First-principles data

## HfAl (Cmcm), 0.2 at.% excess Hf
RPBE + transition-state theory with r2SCAN vibrations results
remark: the same calculation in r2SCAN missed its lab check on diffusion in compounds; a lower path may exist
Arrhenius activation energy of the a-axis net-transport diffusion coefficient (not the tracer one) of Hf at 300 °C: 2.45 eV
log₁₀ of the a-axis Hf diffusivity for net mass transport (not the tracer diffusivity) in cm²/s at 100 °C: -37.8
log₁₀ of the a-axis Hf diffusivity for net mass transport (not the tracer diffusivity) in cm²/s at 300 °C: -26.2
log₁₀ of the a-axis Hf diffusivity for net mass transport (not the tracer diffusivity) in cm²/s at 400 °C: -23.0

## Hf$_2$Si (No. 140), exactly stoichiometric
r2SCAN + transition-state theory with r2SCAN vibrations results
remark: this method missed its lab check on diffusion in compounds; a lower path may exist
E$_a$ of Hf net-transport diffusivity (not tracer) at 300 °C, ⊥ c: 5.98 eV
log10 D of Hf (D in cm²/s, net transport, not tracer) at 100 °C, perpendicular to the c axis: -81.0
log10 D of Hf (D in cm²/s, net transport, not tracer) at 300 °C, perpendicular to the c axis: -52.8
log10 D of Hf (D in cm²/s, net transport, not tracer) at 400 °C, perpendicular to the c axis: -45.0
frequency factor D$_0$ for net hafnium transport perpendicular to the c axis (not tracer diffusion): 0.6 cm²/s
activation volume of the non-tracer, net-transport diffusivity of Hf within the ab plane: 1.19 atomic volumes